crystal; symmetry; case; method; result
GaCd2CuS4; Pmn21, no. 31; on the lattice of CuCd2GaSe4; DFT (PBEsol); median photon energy of the optical transitions 4.048 eV
AlInY3N5; R3m, no. 160; -; DFT-LDA; cell volume per atom 12 Å^3/atom
Tl4Se5Te; I4/m; at 0.5 GPa; HSE06 hybrid DFT; calculated Eg 0.0 eV
AuYSi; P63/mmc, no. 194; on the lattice of YCuSi; DFT (PBEsol); "elastic modulus C33 157.6 GPa; elastic modulus C44 80.61 GPa; Poisson's ratio (Hill) 0.309; polycrystalline longitudinal sound velocity 5.260 km/s; vt (polycrystal) 2.763 km/s; Debye temperature ΘD from the average sound velocity 350.9 K"
potassium hexabromoiridate(IV) (K2IrBr6); Fm-3m, no. 225; -; DFT (PBEsol); Poisson's ratio (Hill) 0.360
Sn2MgCaO6; Pmn21, no. 31; -; MACE-MPA-0 (machine-learned potential); cell volume per atom 12 Å^3/atom
MnMg7O8; P4/mmm, no. 123; -; DFT (PBEsol); cell volume per atom 10 Å^3/atom
GaInLa4N2; P-6m2, no. 187; -; HSE06 hybrid DFT; calculated Eg 0.0 eV
Ru2WTiSi4; P2/m, no. 10; -; r2SCAN meta-GGA; "theoretical density 8.091 g/cm^3; average nearest-neighbour interatomic distance 2.473 Å; unit-cell parameter a 5.262 Å; b 2.920 Å; c-axis length 7.295 Å; β (conventional cell) 90.13 °"
AgBaBr6; R-3m, no. 166; -; r2SCAN meta-GGA; average DOS within approximately ±0.2 eV of the Fermi level 0.350 states/eV per atom
ScHf2N; R3m, no. 160; -; PET-OMAD-S (machine-learned potential); cell volume per atom 17 Å^3/atom
Pd4Mo; I4/m, no. 87; +3% biaxial strain in the (001) plane, other dimensions held; DFT (PBEsol); "average DOS within approximately ±0.2 eV of the Fermi level 0.852 states/eV per atom; strain-induced change in total energy 36.41 meV/atom; mean biaxial stress (tension positive) 12.42 GPa"